Computed values

Within HSE06 ΔSCF on r2SCAN geometries, a vanadium dopant on a Si site complexed with a F interstitial defect in 4H-carborundum (4H polytype, charge +2, on the Si site with 4 C at 1.88 to 1.89 Å, atom: V with 1 F at 1.88 Å, 4 C at 1.92 to 2.05 Å and 3 Si at 2.51 to 2.52 Å, part of the defect) (remark: such values missed their lab check, which had only other elements) is found to have a 2p binding-energy shift of V with respect to vanadium (V) on a Si site, q = +1 of 0.39 eV.